First-principles data

Formula	Symmetry	System	Theory	Result
orthorhombic dialuminum triselenide (Al<sub>2</sub>Se<sub>3</sub>)	Imm2	temperature: 300	Boltzmann equation in PET-MAD, on a structure that the potential relaxed and DFT didn't	orientationally averaged κ<sub>ph</sub> at T = 300 K from the BTE with MLIP force constants 10.35 W/m-K; MLIP-BTE lattice thermal conductivity κ<sub>L</sub> in the best-conducting direction at 300 K 15.92 W/m-K; Boltzmann-transport lattice thermal conductivity κ<sub>l</sub> along the poorest-conducting direction at 300 K from a machine-learned force field 7.16 W/m-K; ratio of maximum to minimum directional lattice thermal conductivity at 300 K from the Boltzmann transport equation with a machine learning interatomic potential 2.22; isotopically pure mean κ<sub>L</sub> at 300 K (MLIP, BTE) 10.97 W/m-K; phonon ⟨Γ/ω⟩ at 300 K (MLIP, BTE) 0.86 %
cubic bismuth tellurium iodide (BiTeI)	F-43m	(100) surface	r²SCAN+rVV10	surface energy σ 0.25 J/m2
orthorhombic CrS<sub>3</sub>Y	Pnma	-	r²SCAN	ΔH<sub>f</sub> -1.70 eV atom⁻¹
cubic MgPtSn	F-43m	-	r²SCAN	optical transmission window width above the lowest-energy plasmon 0.00 eV; photon-energy span of the hyperbolic band 0.00 eV; CIE 1976 a,b chroma 39; CIELAB lightness 90; color coordinate a* -7; yellowness (b*) 39
orthorhombic nickel(II) selenate (NiSeO<sub>4</sub>)	Cmcm	-	r²SCAN+U	net magnetization 0.00 μB per atom
Sc7Ti2TaN10	P-1	-	r²SCAN	ΔR between polarizations at 555 nm 1 points
orthorhombic Cu<sub>2</sub>O<sub>12</sub>Ta<sub>2</sub>Ti<sub>2</sub>Zn	Pnnn	-	r²SCAN+U	ΔH<sub>f</sub> -2.56 eV atom⁻¹
BaSrCrMoO6	F-43m	-	r²SCAN	theoretical band gap E<sub>g</sub> 0.00 eV